DFT results

* TiTa2Mo6 (P-31m): DFT-LDA electronic DOS in a window of about ±0.4 eV centered on the Fermi energy 0.720 states/eV per atom
* Ca3Mg4Y2 (P-3m1), (10-11) surface, 12.9 Å film: r2SCAN meta-GGA electronic DOS in a window of about ±0.2 eV centered on the Fermi energy 1.003 states/eV per atom
* scandium indium aluminum nitride (ScInAl₂N₄) (P3m1), neutral vacancy on the Al sublattice (V(Al)) (site 1 of 4), relative to the pure elements, supercell of 48 atoms: DFT (PBEsol) (remark: doubtful: the cell, or its vacuum, may be too small for this result) defect formation energy 8.15 eV
* rock-salt SrS (Fm-3m), (001) surface, 17.9 Å film: r2SCAN meta-GGA ionisation energy 4.75 eV
* Ta4V3C7 (R-3m): DFT (PBEsol) electronic DOS in a window of about ±0.4 eV centered on the Fermi energy 0.437 states/eV per atom, polycrystalline shear modulus in the Voigt-Reuss-Hill approximation 220.0 GPa, isotropic Young's modulus in the Voigt–Reuss–Hill (VRH) scheme 539.8 GPa, C11 614.8 GPa, C12 164.9 GPa, C13 210.9 GPa
* magnesium tin cobalt fluoride (MgSnCoF₆) (P312): r²SCAN+rVV10 (remark: doubtful: it includes the strain energy of another functional's geometry) E_f -2.79 eV per atom
* hafnium molybdenum oxide (Hf₂MoO₆) (C2/m), vanadium replacing Hf, with 12.5% vanadium: r2SCAN meta-GGA net spin magnetisation per cell 9 μB
* ordered ScTe₀.₅Se₀.₅ (R-3m): HSE06 hybrid DFT (remark: doubtful: it includes the strain energy of another functional's geometry) E_f -1.52 eV per atom
* La-Pd-Cu-Zn compound LaPdCuZn (R3m), In replacing Zn (In(Zn)), 1 out of 8: HSE06 hybrid DFT substitutional energy -0.13 eV
* Mg-La-Ag compound Mg₂La₃Ag (P4/mmm), (110) surface plane, d_slab = 11.0 Å: DFT (PBEsol) electronic DOS in a window of about ±0.2 eV centered on the Fermi energy 1.152 states/eV per atom
* (11-20) InGa₃BP₅ surface (R3m), d_slab = 3.8 Å: HISS computed bandgap energy 2.50 eV
* ordered Ge₀.₅Si₀.₅O₂ (P-42₁m), neutral vacancy on the Si sublattice (V(Si)), 24-atom host supercell: DFT-LDA (remark: doubtful: the moment doesn't fit the electron count, so bands are partly filled on this k-mesh) computed max. energy gap near E_F 2.989 eV, computed energy of the lowest unoccupied state relative to the highest occupied state 0.000 eV
* Cs3NaTe4 (Immm): r²SCAN+D3(BJ) electron effective mass 0.28 mₑ
* strontium iron rhodium arsenide (SrFeRhAs₂) (I-4m2), neutral Rh-on-Fe antisite (Rh(Fe)), 25-atom host supercell: MS-B86bl electronic DOS in a window of about ±0.4 eV centered on the Fermi energy 0.437 states/eV per atom
* calcium yttrium oxide (CaY₂O₂) (I4/mmm), (100) surface plane, d_slab = 9.7 Å: DFT-LDA (remark: doubtful) electronic DOS in a window of about ±0.2 eV centered on the Fermi energy 0.639 states/eV per atom
* PbFCl-type ZrOS, neutral vacancy on the Zr sublattice (V(Zr)), relative to the pure elements, supercell of 24 atoms: r2SCAN meta-GGA defect formation energy 11.46 eV